| Formula | Space group | Case | Functional | Remark | Substitution energy E_sub [eV] |
|---|---|---|---|---|---|
| BaAu2Ga2 | I4/mmm | Ag substituting for Au, 1 in 10 | HSE06 | - | 0.8 |
| Cd3Hg2ZnTe6 | P1 | bismuth dopant on a tellurium site (site 6 of 6), substituted fraction x = 1/18 | WC | doubtful: it includes the strain energy of another functional's geometry | 1.7 |
| MgZr2As2 | P4/mbm | Ti substituting for Zr, 1 in 12 | r²SCAN+SOC | doubtful: it includes the strain energy of another functional's geometry | 0.6 |
| Pd3Bi | Pmma | silicon dopant on a bismuth site (site 2 of 2), substituted fraction x = 1/8 | PBEsol | - | -0.4 |
| ramsdellite TiO2 | Pnma | Li substituting for Ti, 1 in 8 | PBEsol | - | 9.6 |
| Ta2Nb2MoP5 | P-6m2 | Pb substituting for Ta, 1 in 6 | r2SCAN | - | 5.6 |
| CoN2O2I | Pnma | carbon dopant on a nitrogen site (site 1 of 2), substituted fraction x = 1/16 | HSE06+D3(BJ) | doubtful: it includes the strain energy of another functional's geometry | -3.7 |
| sodium trithiocarbonate | C2/c | magnesium dopant on a sodium site, substituted fraction x = 1/12 | PBEsol | - | 0.2 |